First-principles data

Within HSE06 on r²SCAN geometries, the recoil ejection of HfF from the surface of amorphous HfO2 with 6.7 OH per nm², then with OH replaced by F at 5.0 per nm² (HfF kicked as a unit along the outward surface normal, shared ligands included, bound by 5 Hf-O and 1 F-Hf bonds, Hf 4.36 Å below the topmost atom, 1.19 nm² supercell, T = 0 K) (remark: not checked against measurements; a learned potential made the glass) is found to have a rigid separation energy of neutral HfF from the surface (no atoms relaxed) of 19.84 eV.
The recoil ejection of MoCl from the surface of initially bare Mo(100), then modified (added Cl: 1.3 per nm²) (kick along the outward normal to the group MoCl as a whole with ligands that it shared with its neighbours, which has 9 Mo-Mo and 1 Cl-Mo bonds to the surface and whose Mo lies 2.11 Å below the highest atom, 0.79 nm² cell at 0 K) was studied in PBEsol on r²SCAN geometries (remark: the same calculation in r2SCAN missed its lab check on differences between elements' cohesive energies), where its rigid separation energy of neutral MoCl from the surface (no atoms relaxed) equals 8.97 eV.